Compound, Symmetry, System, Functional, Result
Ca3Be3Te2O12, No. 230, -, r2SCAN meta-GGA, bulk modulus K 152 GPa
NiSnO3 (nickel(II) stannate), No. 161, temperature: 300, Boltzmann equation in r2SCAN+U, average phonon linewidth-to-frequency ratio at 300 K from the Boltzmann transport equation with r2SCAN+U 1.19 %; off-diagonal share of the phonon thermal conductivity at 300 K in an r2SCAN+U BTE calculation 1.28 %
Sc3GaO, Pm-3m, (221) surface, DFT (PBEsol), E_vac − E_F 3.17 eV
Y2ZrB6, P6/mmm, -, r2SCAN meta-GGA, computed E_gap 0.00 eV
SnGeO4, No. 65, "temperature: 300, grain: 20", HSE06 hybrid DFT, "lattice thermal conductivity along the most conductive direction at 300 K from the Boltzmann transport equation with HSE06 40.15 W m-1 K-1; direction-averaged LTC in the isotopically pure limit at 300 K (phonon BTE at the HSE06 level) 34.70 W m-1 K-1; Γ_4ph/Γ_total of heat-carrying modes (300 K, BTE, HSE06) 3.3 %; Λ at κ_cum/κ_L = 0.5 (HSE06 phonon BTE, 300 K) 69.0 nm; aa component of the lattice thermal conductivity tensor at 300 K (phonon Boltzmann equation, DFT-HSE06) 25.83 W m-1 K-1; b-axis lattice thermal conductivity at 300 K (HSE06, phonon BTE) 34.17 W m-1 K-1"
ScTi2Ru3, P-3m1, (11-21) surface, r2SCAN meta-GGA, E_vac − E_F 3.63 eV
B4ON3F, No. 8, -, r2SCAN+rVV10, V/N 9.6 Å3/atom
AuSbTe, No. 15, -, r2SCAN+rVV10, V/N 27.3 Å3/atom
Mo19S32, No. 160, -, r2SCAN+rVV10, V/N 18.7 Å3/atom
RuPt, No. 187, -, DFT (PBEsol), net magnetization 0.00 μ_B/atom
Ti3Be7Si2, No. 8, -, r2SCAN meta-GGA, computed E_gap 0.00 eV
gamma-magnesium orthogermanate, -, temperature: 300, Boltzmann equation in r2SCAN, "average lattice thermal conductivity at 300 K (r2SCAN) 34.5 W m-1 K-1; lowest directional κ_L at 300 K (r2SCAN, phonon BTE) 34.52 W m-1 K-1; lattice thermal conductivity anisotropy ratio κ_max/κ_min at 300 K (BTE, r2SCAN) 1.00; mean relative phonon linewidth at 300 K (BTE, r2SCAN) 0.76 %; relative coherence contribution to the lattice thermal conductivity at 300 K (BTE, r2SCAN) 1.97 %"